{"formula": "cubic RuV15", "sg": "No. 221", "case": "neutral vanadium-site vacancy (site 4 of 4), 32-atom cell", "xc": "vdW-DF-cx", "D(E) averaged from about 0.4 eV below to about 0.4 eV above EF [states/eV per atom]": 1.399}
{"formula": "rhombohedral FeCr3Mo2", "sg": "No. 166", "xc": "DFT (PBEsol)", "D(E) averaged from about 0.4 eV below to about 0.4 eV above EF [states/eV per atom]": 1.355}
{"formula": "hexagonal Sn6Nb6Sr", "sg": "No. 191", "case": "neutral Sn-site vacancy (site 3 of 3), 26-atom cell", "xc": "r2SCAN meta-GGA", "D(E) averaged from about 0.4 eV below to about 0.4 eV above EF [states/eV per atom]": 0.504}
{"formula": "monoclinic CuSc2C2", "sg": "No. 12", "xc": "r2SCAN meta-GGA", "D(E) averaged from about 0.4 eV below to about 0.4 eV above EF [states/eV per atom]": 0.401}
{"formula": "orthorhombic Rh5W3", "sg": "No. 38", "xc": "r2SCAN+SOC", "D(E) averaged from about 0.4 eV below to about 0.4 eV above EF [states/eV per atom]": 0.724}
{"formula": "hexagonal In9Ir2Sr", "sg": "No. 191", "case": "neutral Ir-site vacancy, 36-atom cell", "xc": "HSE06 hybrid DFT", "D(E) averaged from about 0.4 eV below to about 0.4 eV above EF [states/eV per atom]": 0.282}
{"formula": "cubic W5Nb3", "sg": "No. 229", "case": "neutral W-site vacancy (next to 8 W), 32-atom cell", "xc": "TM", "D(E) averaged from about 0.4 eV below to about 0.4 eV above EF [states/eV per atom]": 0.705}
{"formula": "tetragonal Co9B2Ge4", "sg": "No. 121", "xc": "r2SCAN meta-GGA", "D(E) averaged from about 0.4 eV below to about 0.4 eV above EF [states/eV per atom]": 0.590, "near-EF spin polarization [%]": -30.14, "largest on-site spin moment [μ_B]": 0.951}
{"formula": "Sc2Co7NiAl2", "sg": "P21", "case": "middle pair", "xc": "r2SCAN meta-GGA", "D(E) averaged from about 0.4 eV below to about 0.4 eV above EF [states/eV per atom]": 0.834, "near-EF spin polarization [%]": -41.54, "total magnetization of the cell [μ_B]": 20.98, "largest on-site spin moment [μ_B]": 1.727, "pair association energy (negative favors association) [eV]": 0.044}
{"formula": "cubic Al4CuNi3", "sg": "No. 229", "case": "neutral Al-on-Cu antisite, 32-atom cell", "xc": "DFT (PBEsol)", "D(E) averaged from about 0.4 eV below to about 0.4 eV above EF [states/eV per atom]": 0.310}
{"formula": "cubic yttrium hexaboride", "sg": "No. 221", "xc": "optB86b-vdW", "D(E) averaged from about 0.4 eV below to about 0.4 eV above EF [states/eV per atom]": 0.121}
{"formula": "triclinic Sn3Au5In6Ag", "sg": "No. 1", "xc": "DFT (PBEsol)", "D(E) averaged from about 0.4 eV below to about 0.4 eV above EF [states/eV per atom]": 0.347}
{"formula": "YRuGa", "sg": "P-6m2", "case": "neutral Ga-on-Y antisite, 36-atom cell", "xc": "DFT (PBEsol)", "D(E) averaged from about 0.4 eV below to about 0.4 eV above EF [states/eV per atom]": 0.644}
{"formula": "Ca3Pd2", "sg": "P4/mbm", "case": "neutral Ca vacancy (4-fold site), 30-atom cell", "xc": "DFT (PBEsol)", "D(E) averaged from about 0.4 eV below to about 0.4 eV above EF [states/eV per atom]": 0.467}
{"formula": "Pt3CuAl2", "sg": "P4/mmm", "case": "Zn substituting for Cu, 1 in 4", "xc": "r2SCAN meta-GGA", "D(E) averaged from about 0.4 eV below to about 0.4 eV above EF [states/eV per atom]": 0.296}
{"formula": "tetragonal Bi3AuCa4", "sg": "No. 123", "case": "Hg substitutional on Au, 1 in 4", "xc": "optB88-vdW", "D(E) averaged from about 0.4 eV below to about 0.4 eV above EF [states/eV per atom]": 0.368}